First-principles data

Formula & Space group & System & Theory & Remark & γ$_{surf}$ [J/m2] \\
\hline
orthorhombic NiPdSi$_{2}$ & Pmn2$_{1}$ & (010)-oriented surface, film thickness 16.1 Å & DFT-LDA & doubtful: it includes the strain energy of another functional's geometry & 2.1 \\
FeB-type TiSi & Pnma & (001)-oriented surface, film thickness 9.9 Å & DFT-LDA & - & 2.9 \\
rhombohedral SnCSi$_{6}$ & R3m & (11$\bar{2}$0)-oriented surface, film thickness 3.7 Å & DFT-LDA & doubtful: it includes the strain energy of another functional's geometry & 1.0 \\
monoclinic Sc$_{2}$O$_{3}$ & C2/m & (100)-oriented surface, film thickness 11.3 Å & GGA-PBEsol & - & 1.0 \\